{"formula": "HCOO adsorbed on Rh(111) precovered with hexafluoroacetylacetonate at 1.3 per nm²", "case": "1.57 nm² cell, hfac: hexafluoroacetylacetonate", "xc": "optB88-vdW//rev-vdW-DF2", "remark": "the same calculation in rev-vdW-DF2 missed its lab check on clean surfaces", "formation energy (against H2O(g), CH4(g) and H2(g)) [eV]": 0.84}
{"formula": "HF attack on a GeH(SiH3)2-OH cluster representing SiGe with Ge–O bond rupture in aqueous medium", "case": "3 additional explicit water molecules, 1 M etchant, associative mechanism", "xc": "ωB97M-V/SMD//B3LYP-D4", "remark": "this method missed its lab check; no saddle was found, so a constrained structure stands in for it", "Gibbs energy of the second transition state relative to the separated reactants (Ge-O breaks, 25 °C) [kJ/mol]": 15.2}
{"formula": "the reaction MoOCl4(g) + 3 HCOOH(g) → Mo(s) + 3 CO2(g) + 4 HCl(g) + H2O(g)", "xc": "RPBE//rev-vdW-DF2", "remark": "this method missed its lab check, putting depositions too far uphill", "electronic reaction energy [eV]": 0.33, "reaction free energy with each gas at 1 bar (200 °C) [eV]": -2.46, "reaction free energy with each gas at 1 bar (300 °C) [eV]": -2.96, "reaction free energy with each gas at 1 bar (400 °C) [eV]": -3.46}
{"formula": "MgZnO2:W (space group Pmc2₁) with W substituting 6.25% of Zn, [W_Zn] = 1.3×10²¹ cm⁻³", "case": "ordered alloy, periodic array of neutral dopants, at the undoped r2SCAN lattice, site symmetry 1, no spin-orbit coupling", "xc": "LAK on r2SCAN geometries", "remark": "not checked against measurements; another form is close in energy, and other methods may prefer it", "mean energy of the second-lowest minority-spin W d level in the conduction band (above the valence band edge) [eV]": 5.61, "bottom of the second-lowest minority-spin W d level in the conduction band (above the valence band edge) [eV]": 5.06, "top of the second-lowest minority-spin W d level in the conduction band (above the valence band edge) [eV]": 5.99, "filling of the second-lowest minority-spin W d level in the conduction band [%]": 0.0, "share on W of the second-lowest minority-spin W d level in the conduction band [%]": 42}
{"formula": "Cl-passivated Ge(001)-(2×1)", "case": "neutral Se atom on Ge's site, 1.28 nm² supercell", "xc": "rev-vdW-DF2//r2SCAN+rVV10", "remark": "r2SCAN+rVV10 missed its lab check; includes a rearrangement of the surface", "segregation energy from the ninth atomic layer to the third atomic layer (under a dimer row) (negative if favourable) [eV]": -0.73}
{"formula": "hexagonal La2O3", "case": "Al-Zr pair (Al_La–Zr_La), lowest formation energy configuration for each q", "xc": "DD-r2SCAN", "remark": "not checked against measurements", "lowest principal value of the elastic dipole (positive if it expands the crystal) (charge +1, Fermi level at the valence band top) [eV]": -23.9, "middle principal value of the elastic dipole (positive if it expands the crystal) (charge +1, Fermi level at the valence band top) [eV]": -18.8, "highest principal value of the elastic dipole (positive if it expands the crystal) (charge +1, Fermi level at the valence band top) [eV]": 0.3}
{"formula": "sphalerite ZnSe", "case": "substitutional B on the Se site (B_Se), 1 × 10^20 defects per cm^3, each with charge -1 and 2 unpaired electrons, no phonon scattering by free carriers", "xc": "HSE06 (partly with r2SCAN force constants) + T-matrix and Boltzmann transport", "remark": "the same calculation in r2SCAN missed its lab check on dopants that give free carriers; leaves out scattering by the defect's spin or reorientation; from a small supercell, whose images affect the defect strongly", "mean phonon-defect scattering rate from the mass change alone (0.5 THz) [ns⁻¹]": 0.019, "mean phonon-defect scattering rate from the mass change alone (1 THz) [ns⁻¹]": 0.33, "mean phonon-defect scattering rate from the mass change alone (1.5 THz) [ns⁻¹]": 1.8, "mean phonon-defect scattering rate from the mass change alone (2 THz) [ns⁻¹]": 8.1, "mean phonon-defect scattering rate from the mass change alone (3 THz) [ns⁻¹]": 28}
{"formula": "Ta2N", "sg": "P-31m", "case": "In migration by the interstitial mechanism", "xc": "DFT (r2SCAN)", "Bader charge of In (at the transition state) [e]": -0.45, "magnetic moment of In (at the transition state) [μB]": 0, "relaxation volume (at the transition state) [Å³]": 22.3, "shortest In-Ta distance (at the transition state) [Å]": 2.38, "shortest In-N distance (at the transition state) [Å]": 2.77}